{"formula": "CdNiSnSe4", "sg": "I-4", "xc": "PBEsol", "remark": "not the ground state", "lowest optical phonon frequency at Γ (imaginary shown as negative) [cm⁻¹]": 34.61}
{"formula": "FeTi₃", "sg": "Immm, #71", "xc": "r2SCAN", "lowest optical phonon frequency at Γ (imaginary shown as negative) [cm⁻¹]": 143.2}
{"formula": "F₆PbPd", "sg": "R3̄, #148", "case": "ε_biax = +2% in the (0001) plane, all other strains zero", "xc": "r2SCAN", "lowest optical phonon frequency at Γ (imaginary shown as negative) [cm⁻¹]": 88.92, "one-third of the trace of the high-frequency dielectric tensor": 3.485, "static refractive index n(0) averaged over directions": 1.867}
{"formula": "BrClH₂K₄", "sg": "P2/m, #10", "case": "under biaxial strain of +1.5% in the (001) plane", "xc": "PBEsol+D3", "lowest optical phonon frequency at Γ (imaginary shown as negative) [cm⁻¹]": 49.09}
{"formula": "half-Heusler BiHfIr", "xc": "r2SCAN", "lowest optical phonon frequency at Γ (imaginary shown as negative) [cm⁻¹]": 138.3}
{"formula": "CuPtY₂", "sg": "Amm2, #38", "xc": "PBEsol", "lowest optical phonon frequency at Γ (imaginary shown as negative) [cm⁻¹]": 99.89, "dimensionless electron–phonon coupling λ_el-ph": 0.266, "electronic mean free path ℓ at room temperature [nm]": 8.312}
{"formula": "GaNaO₄Zn₂", "sg": "I4̄2m, #121", "case": "under biaxial strain of +1% in the (110) plane", "xc": "PBEsol", "lowest optical phonon frequency at Γ (imaginary shown as negative) [cm⁻¹]": 138.2, "one-third of the trace of the high-frequency dielectric tensor": 4.057, "static refractive index n(0) averaged over directions": 2.014}
{"formula": "SrPdCuGe2", "sg": "I-4m2", "case": "at 4 GPa", "xc": "PBEsol", "lowest optical phonon frequency at Γ (imaginary shown as negative) [cm⁻¹]": 50.65}
{"formula": "Sn₃Tl₇", "sg": "C2/m, #12", "xc": "SevenNet-0 (machine-learned potential)", "remark": "doubtful: it relaxed to a cell whose proportions differ from the given one's by over 8%", "lowest optical phonon frequency at Γ (imaginary shown as negative) [cm⁻¹]": 16.50}
{"formula": "cubic monocalcium silicate perovskite", "case": "under biaxial strain of +4.5% in the (110) plane", "xc": "HSE06", "lowest optical phonon frequency at Γ (imaginary shown as negative) [cm⁻¹]": 127.2}
{"formula": "BIn₄Sb₅", "sg": "Imm2, #44", "xc": "r2SCAN", "lowest optical phonon frequency at Γ (imaginary shown as negative) [cm⁻¹]": 35.90}
{"formula": "CoPTa₄", "sg": "I422, #97", "xc": "PBEsol", "lowest optical phonon frequency at Γ (imaginary shown as negative) [cm⁻¹]": 98.68}
{"formula": "orthorhombic mercury oxide", "case": "under +2.25% shear between [100] and [001]", "xc": "vdW-DF-cx", "remark": "doubtful: it relaxed to a cell whose proportions differ from the given one's by over 8%", "lowest optical phonon frequency at Γ (imaginary shown as negative) [cm⁻¹]": 45.43}
{"formula": "Lu₂SSe₂", "sg": "Immm, #71", "xc": "LDA", "lowest optical phonon frequency at Γ (imaginary shown as negative) [cm⁻¹]": 71.49}
{"formula": "CaF₆NaY", "sg": "P3, #143", "xc": "HSE06", "lowest optical phonon frequency at Γ (imaginary shown as negative) [cm⁻¹]": 81.82}
{"formula": "1T-PtS2", "sg": "P-3m1", "case": "+3% biaxial strain in the (10-10) plane", "xc": "optB88-vdW", "lowest optical phonon frequency at Γ (imaginary shown as negative) [cm⁻¹]": 273.4}
{"formula": "Ag3VS3Se", "sg": "R3m", "xc": "r2SCAN", "lowest optical phonon frequency at Γ (imaginary shown as negative) [cm⁻¹]": 35.74, "lattice thermal conductivity at room temperature, averaged over x, y and z [W/m·K]": 1.715, "phonon thermal conductivity κ_ph in the plane normal to c at room temperature [W/m·K]": 1.706, "c-axis component of the lattice thermal conductivity tensor at room temperature [W/m·K]": 1.733, "directionally averaged lattice thermal conductivity at room temperature without isotope scattering [W/m·K]": 1.716}
{"formula": "Ga₅Hf₃", "sg": "Pmmm, #47", "xc": "r2SCAN", "lowest optical phonon frequency at Γ (imaginary shown as negative) [cm⁻¹]": 85.35}
{"formula": "LaMn2AlGaC", "sg": "P4mm", "xc": "HSE06", "remark": "doubtful", "lowest optical phonon frequency at Γ (imaginary shown as negative) [cm⁻¹]": 133.9}
{"formula": "FeRh2In", "sg": "P4/mmm", "case": "at 9 GPa", "xc": "r2SCAN", "lowest optical phonon frequency at Γ (imaginary shown as negative) [cm⁻¹]": 147.2}
{"formula": "Ga₆SSe₅", "sg": "P3m1, #156", "case": "uniaxial strain ∥ [11̄00]: +0.8%", "xc": "r²SCAN+D3(BJ)", "lowest optical phonon frequency at Γ (imaginary shown as negative) [cm⁻¹]": 15.48}
{"formula": "TiTaSi", "sg": "P4/nmm", "xc": "r2SCAN", "lowest optical phonon frequency at Γ (imaginary shown as negative) [cm⁻¹]": 136.8}
{"formula": "TiAu4", "sg": "I4/m", "case": "+0.8% biaxial strain in the (110) plane", "xc": "PET-OMAD-S (machine-learned potential)", "lowest optical phonon frequency at Γ (imaginary shown as negative) [cm⁻¹]": 70.47}
{"formula": "Ag₂BaSe₄Si", "sg": "I4̄2m, #121", "case": "under biaxial strain of +1% in the (001) plane", "xc": "PET-OMAD-S (machine-learned potential)", "lowest optical phonon frequency at Γ (imaginary shown as negative) [cm⁻¹]": -50.15}
{"formula": "ZrMo4VN6", "sg": "R3", "xc": "PET-OMat-S (machine-learned potential)", "lowest optical phonon frequency at Γ (imaginary shown as negative) [cm⁻¹]": 177.2}
{"formula": "Mg4NiCu", "sg": "I422", "xc": "HSE06", "lowest optical phonon frequency at Γ (imaginary shown as negative) [cm⁻¹]": 102.0}
{"formula": "Si4GeSn3", "sg": "Pmm2", "case": "-0.8% biaxial strain in the (010) plane", "xc": "GFN1-xTB (tight binding)", "lowest optical phonon frequency at Γ (imaginary shown as negative) [cm⁻¹]": 28.09}
{"formula": "La2PdPt", "sg": "Amm2", "xc": "PET-OMAD-S (machine-learned potential)", "remark": "doubtful: it relaxed to a cell whose proportions differ from the given one's by over 8%", "lowest optical phonon frequency at Γ (imaginary shown as negative) [cm⁻¹]": 48.70}
{"formula": "AgAlGeO₄", "sg": "I4̄, #82", "xc": "MACE-MPA-0 (machine-learned potential)", "lowest optical phonon frequency at Γ (imaginary shown as negative) [cm⁻¹]": 58.25}
{"formula": "MnV₄W", "sg": "F4̄3m, #216", "xc": "MACE-MPA-0 (machine-learned potential)", "lowest optical phonon frequency at Γ (imaginary shown as negative) [cm⁻¹]": 113.1}
{"formula": "Be₃Se₄Zn", "sg": "P4̄3m, #215", "xc": "PBEsol", "lowest optical phonon frequency at Γ (imaginary shown as negative) [cm⁻¹]": 99.74, "one-third of the trace of the high-frequency dielectric tensor": 6.420, "static refractive index n(0) averaged over directions": 2.534, "double refraction (n_e − n_o)": 0.000}
{"formula": "As₂Ga₃In₃P₄", "sg": "P3m1, #156", "xc": "r2SCAN", "lowest optical phonon frequency at Γ (imaginary shown as negative) [cm⁻¹]": 35.06, "lattice thermal conductivity at room temperature, averaged over x, y and z [W/m·K]": 19.31, "phonon thermal conductivity κ_ph in the plane normal to c at room temperature [W/m·K]": 22.84, "directionally averaged lattice thermal conductivity at room temperature without isotope scattering [W/m·K]": 19.52}